First-principles data

Al(CH3)2Br on the (321) surface of molybdenum | detailed balance with unit sticking on optB88-vdW//rev-vdW-DF2 (remark: the same calculation in rev-vdW-DF2 missed its lab check on binding energies; some starts fell apart, so it may be short-lived) | log10(kd/s⁻¹) for desorption at 200 °C -10.8 | log10(kd/s⁻¹) for desorption at 300 °C -5.6 | log10(kd/s⁻¹) for desorption at 400 °C -2.1